First-principles data

With RPBE ΔSCF on r2SCAN+rVV10 geometries, we obtain for a surface Co atom (bonded to 7 Si, and to S of the adsorbate; 0.7 Å below the adsorbate-free surface's top heavy atom) beside reacted COS (split into CO (on Co) and S (on Co and Si)) on bare CoSi2(111), ending in a Si-Co-Si trilayer (coverage 0.91 per nm²) (remark: its lab check passed, but had no case like this; its calibration, in a metal, may not carry over; other products may be lower) a core-level Co 2p3/2 binding energy (from the Fermi level, calibrated to one measured line) of 778.37 eV.